Simulation summary

At the r²SCAN level, Pt at a Σ = 19 (116)[1-10] symmetric tilt GB in body-centred cubic Mo (most stable site, solute coverage of 1 atom per 0.61 nm²) shows a nearest Mo neighbour distance from the Pt solute of 2.47 Å, a Bader charge of the platinum solute of -1.30 e and a Voronoi volume of the Pt solute of 16.3 Å³.